First-principles data

Compound, Functional, Remark, "E_ads (vs. isolated atom, negative = bound) [eV]"
single Cu adatom on Cu(100) with the in-plane lattice expanded by 3% in both directions, r²SCAN+rVV10, this method missed its lab check on metal adatoms, -3.474